Sc2Zr2Au [I4/mmm, #139] by DFT (PBEsol) => ΔHf -0.3 eV per atom
Pb5Si3 [Amm2] by r2SCAN meta-GGA => ΔHf 0.3 eV per atom
ordered In0.4Ga0.4Al0.2As [I-4m2, #119] by PET-OMAD-S (machine-learned potential) => ΔHf -0.3 eV per atom
Sc3Ga [Pm-3m, #221] by TPSS => ΔHf -0.3 eV per atom
NbRuRhAl [I-4m2] by r2SCAN-L => ΔHf -0.7 eV per atom
CaMgIn2 [Fm-3m, #225] by DFT-LDA => ΔHf -0.4 eV per atom
Mg2CoZn3 [R-3m] by r2SCAN meta-GGA => ΔHf -0.1 eV per atom
W4GaGe [P4/mmm, #123] by DFT (PBEsol) => ΔHf 0.2 eV per atom
ordered Hf0.5Zr0.5As0.5P0.5 [P-6m2, #187] by HSE06 hybrid DFT (remark: doubtful: it includes the strain energy of another functional's geometry) => ΔHf -1.4 eV per atom
La2Sc3In2N7 [R3m, #160] by r2SCAN+D3(BJ)+SOC (remark: doubtful: it includes the strain energy of another functional's geometry) => ΔHf -1.3 eV per atom
Al4N2PSb [Pm, #6] by BLYP => ΔHf -0.7 eV per atom
LaPdInGa2 [I-4m2, #119] by r2SCAN+SOC => ΔHf -0.7 eV per atom